Relaxed structures from a DFT study of S at the coincidence interface of Ir(111) with N-terminated wurtzite AlN(000-1)

They can include metastable forms and reference structures, such as a clean host or a free molecule. Learned potentials proposed many of the starting structures, and made any amorphous part.

A slab (Al36Ir68N36S, net moment 5.9 μB), relaxed in r2SCAN with the first 30 atoms held:
141
Lattice="8.1561 4.7089 0 -8.1561 4.7089 0 0 0 34.36" pbc="T T F"
N -0.908 1.564 13.789
N -3.626 3.134 13.798
N 1.811 3.134 13.798
N -3.626 6.273 13.789
N 1.811 6.273 13.789
N -0.908 7.843 13.798
N -6.345 4.703 13.885
N -0.908 4.703 13.885
N 4.53 4.703 13.885
Al -2.703 1.592 14.441
Al 2.735 1.592 14.441
Al 0.014 3.104 14.441
Al -2.753 4.704 14.441
Al 2.684 4.704 14.441
Al 8.121 4.704 14.441
Al 0.016 6.301 14.441
Al -2.704 7.813 14.441
Al 2.733 7.813 14.441
Ir -2.273 2.333 16.893
Ir 3.165 2.333 16.893
Ir 0.44 2.362 16.893
Ir -6.345 4.703 16.882
Ir -3.609 4.707 16.893
Ir -0.908 4.703 16.882
Ir 1.828 4.707 16.893
Ir 4.53 4.703 16.882
Ir 7.265 4.707 16.893
Ir 0.446 7.042 16.893
Ir -2.278 7.071 16.893
Ir 3.159 7.071 16.893
N -2.717 1.568 6.5
N -5.436 6.277 6.5
N 0.002 6.277 6.5
N 0.001 3.136 6.635
N -2.719 4.707 6.635
N 2.719 4.707 6.635
N -2.718 7.845 6.635
N 2.72 7.845 6.635
N 0 9.416 6.635
Al -0.978 1.567 6.966
Al -3.588 3.074 6.965
Al 1.85 3.074 6.965
Al -6.306 4.769 6.957
Al -0.869 4.77 6.957
Al 4.568 4.769 6.957
Al -3.697 6.276 6.966
Al 1.74 6.276 6.966
Al -0.869 7.783 6.965
N -0.891 1.565 8.91
N -3.633 3.148 8.908
N 1.804 3.148 8.908
N -6.352 4.691 8.896
N -0.915 4.691 8.896
N 4.522 4.691 8.896
N -3.61 6.274 8.91
N 1.827 6.274 8.91
N -0.915 7.857 8.908
Al -5.441 6.271 9.41
Al -0.003 6.271 9.41
Al 5.434 6.271 9.41
Al -0.002 3.139 9.451
Al 5.435 3.139 9.451
Al -2.715 4.704 9.451
Al 2.723 4.704 9.451
Al 2.716 7.848 9.451
Al 0.004 9.413 9.451
N -5.443 6.267 11.34
N -0.006 6.266 11.341
N 5.431 6.267 11.34
N -5.442 3.143 11.362
N -0.005 3.143 11.362
N 5.433 3.143 11.362
N -8.148 4.703 11.362
N -2.711 4.703 11.362
N 2.727 4.703 11.362
Al -0.91 1.565 11.893
Al -3.625 3.132 11.899
Al 1.813 3.132 11.898
Al -6.343 4.706 11.927
Al -0.906 4.706 11.926
Al 4.532 4.706 11.926
Al -3.628 6.274 11.893
Al 1.809 6.274 11.893
Al -0.906 7.841 11.898
Ir -0.912 1.565 19.104
Ir 1.819 1.558 19.091
Ir -4.998 3.912 19.092
Ir -2.269 3.931 19.096
Ir 0.44 3.914 19.094
Ir 3.167 3.929 19.09
Ir 5.876 3.911 19.095
Ir -3.628 6.272 19.109
Ir -0.899 6.268 19.09
Ir 1.81 6.272 19.109
Ir 4.538 6.266 19.096
Ir 0.449 8.641 19.092
Ir 0.456 0.785 21.311
Ir -3.618 3.13 21.293
Ir -0.911 3.136 21.316
Ir 1.803 3.135 21.293
Ir 4.515 3.137 21.323
Ir -4.991 5.485 21.311
Ir -2.255 5.498 21.31
Ir 0.45 5.49 21.324
Ir 3.175 5.486 21.31
Ir 5.894 5.481 21.316
Ir -0.912 7.85 21.292
Ir 1.799 7.851 21.311
Ir -2.275 2.356 23.536
Ir 3.17 2.354 23.536
Ir -6.354 4.71 23.513
Ir -3.627 4.711 23.515
Ir -0.91 4.703 23.522
Ir 1.81 4.701 23.536
Ir 4.529 4.707 23.521
Ir -2.262 7.061 23.534
Ir 0.45 7.059 23.534
Ir 3.167 7.055 23.515
Ir 0.454 2.353 23.553
Ir 7.245 4.704 23.555
Ir -4.972 3.915 25.689
Ir -2.286 3.904 25.726
Ir -3.627 6.299 25.725
Ir 1.792 6.266 25.725
Ir 4.534 6.297 25.727
Ir -0.894 1.56 25.762
Ir 1.801 1.556 25.763
Ir 0.485 3.859 25.793
Ir 3.154 3.896 25.758
Ir 5.96 3.924 25.791
Ir -0.894 6.299 25.758
Ir 0.455 8.641 25.76
Ir 4.583 3.134 27.831
Ir -4.923 5.329 27.816
Ir 0.479 5.449 27.831
Ir 1.98 7.872 27.816
Ir -0.994 3.352 27.912
Ir -2.381 5.487 27.851
Ir 5.661 5.457 27.912
Ir 3.118 5.593 27.851
S -1.435 1.873 29.48

A slab (Al36Ir69N36S, net moment 5.9 μB), relaxed in r2SCAN with the first 30 atoms held:
142
Lattice="8.1561 4.7089 0 -8.1561 4.7089 0 0 0 34.36" pbc="T T F"
N -0.908 1.564 13.789
N -3.626 3.134 13.798
N 1.811 3.134 13.798
N -3.626 6.273 13.789
N 1.811 6.273 13.789
N -0.908 7.843 13.798
N -6.345 4.703 13.885
N -0.908 4.703 13.885
N 4.53 4.703 13.885
Al -2.703 1.592 14.441
Al 2.735 1.592 14.441
Al 0.014 3.104 14.441
Al -2.753 4.704 14.441
Al 2.684 4.704 14.441
Al 8.121 4.704 14.441
Al 0.016 6.301 14.441
Al -2.704 7.813 14.441
Al 2.733 7.813 14.441
Ir -2.273 2.333 16.893
Ir 3.165 2.333 16.893
Ir 0.44 2.362 16.893
Ir -6.345 4.703 16.882
Ir -3.609 4.707 16.893
Ir -0.908 4.703 16.882
Ir 1.828 4.707 16.893
Ir 4.53 4.703 16.882
Ir 7.265 4.707 16.893
Ir 0.446 7.042 16.893
Ir -2.278 7.071 16.893
Ir 3.159 7.071 16.893
S -0.248 3.552 4.814
N -0.005 3.149 6.427
N -5.441 6.271 6.502
N 0.001 6.26 6.536
N 5.441 6.27 6.505
N 0.002 0.001 6.623
N -2.715 4.691 6.594
N 2.712 4.7 6.617
N -2.72 7.836 6.633
N 2.72 7.837 6.633
Al -3.577 3.092 6.94
Al -3.685 6.24 6.941
Al -0.986 1.543 6.979
Al 1.872 3.075 6.964
Al -6.31 4.761 6.954
Al -0.934 4.786 7.013
Al 4.556 4.762 6.955
Al 1.756 6.264 6.975
Al -0.871 7.795 6.968
N -0.885 1.581 8.895
N -3.636 3.142 8.904
N 1.789 3.146 8.888
N -6.351 4.689 8.896
N -0.904 4.693 8.915
N 4.523 4.689 8.896
N -3.613 6.277 8.904
N 1.824 6.275 8.914
N -0.913 7.855 8.91
Al -8.151 4.708 9.444
Al -2.719 4.703 9.438
Al 2.719 4.699 9.444
Al -5.441 6.272 9.401
Al -0.001 6.271 9.428
Al 5.432 6.273 9.405
Al -2.725 7.844 9.448
Al 2.719 7.847 9.45
Al -0.002 3.145 9.474
N -5.445 6.268 11.336
N 5.433 6.266 11.338
N -5.442 3.143 11.363
N -0.004 3.142 11.372
N 5.433 3.142 11.361
N -8.15 4.706 11.357
N -2.713 4.703 11.358
N 2.725 4.701 11.357
N -0.005 6.27 11.351
Al -0.911 1.563 11.896
Al -3.624 3.133 11.895
Al 1.815 3.131 11.902
Al -6.344 4.707 11.923
Al -0.91 4.709 11.927
Al 4.531 4.706 11.922
Al -3.629 6.273 11.889
Al 1.811 6.274 11.893
Al -0.907 7.844 11.899
Ir -0.91 1.563 19.11
Ir 1.82 1.558 19.092
Ir -4.997 3.912 19.091
Ir -2.269 3.93 19.093
Ir 0.44 3.912 19.091
Ir 3.168 3.93 19.093
Ir 5.877 3.912 19.091
Ir -3.628 6.272 19.11
Ir -0.898 6.267 19.093
Ir 1.809 6.272 19.11
Ir 4.539 6.267 19.093
Ir 0.45 8.639 19.093
Ir 0.455 0.785 21.32
Ir -3.627 3.134 21.294
Ir -0.915 3.139 21.311
Ir 1.81 3.134 21.294
Ir 4.522 3.139 21.311
Ir -4.988 5.48 21.31
Ir -2.264 5.494 21.32
Ir 0.45 5.48 21.31
Ir 3.174 5.494 21.32
Ir 5.887 5.48 21.31
Ir -0.909 7.843 21.294
Ir 1.804 7.848 21.311
Ir -2.268 2.353 23.531
Ir 0.455 2.353 23.541
Ir 3.169 2.353 23.531
Ir -6.343 4.703 23.516
Ir -3.63 4.702 23.541
Ir -0.906 4.703 23.516
Ir 1.808 4.702 23.541
Ir 4.532 4.703 23.516
Ir 7.245 4.702 23.541
Ir -2.264 7.062 23.541
Ir 0.45 7.062 23.531
Ir 3.174 7.062 23.541
Ir -0.896 1.562 25.747
Ir -2.29 3.899 25.748
Ir 3.148 3.9 25.748
Ir -3.615 6.271 25.747
Ir 1.823 6.271 25.747
Ir 0.429 8.608 25.748
Ir 1.819 1.592 25.752
Ir -4.964 3.908 25.774
Ir 0.474 3.908 25.774
Ir 5.911 3.908 25.774
Ir -0.899 6.301 25.752
Ir 4.538 6.301 25.752
Ir 0.526 0.726 27.828
Ir -2.193 5.435 27.828
Ir 3.245 5.435 27.828
Ir -1 3.127 27.857
Ir 4.437 3.127 27.858
Ir -5.006 5.584 27.863
Ir 0.431 5.584 27.863
Ir 5.869 5.584 27.863
Ir 1.719 7.836 27.858
